DFT results

According to transition-state theory on rev-vdW-DF2//r2SCAN+rVV10 (no better than guessing on published processes), the initial uptake of tetrakis(ethylmethylamido)hafnium after the inhibitor bis(dimethylamino)dimethylsilane (100 Pa; a layer with a one-molecule gap in each cell wherever it stays) on adsorbate-free W(110) against non-crystalline Si3N4 with 4.3 NH2 and 4.3 NH per square nanometre (at 10 Pa precursor) (remark: this method missed its lab check on sticking probabilities; first steps on ideal surfaces, not a film's selectivity; one patch of a glass that a learned potential made; the slab has a lower form; this approach missed its lab check on selectivity) has an orders of magnitude by which uptake on W(110) is faster than on Si3N4 at 150 °C of 2.2, an orders of magnitude by which uptake on W(110) is faster than on Si3N4 at 250 °C of 3.5 and an orders of magnitude by which uptake on W(110) is faster than on Si3N4 at 350 °C of 4.3.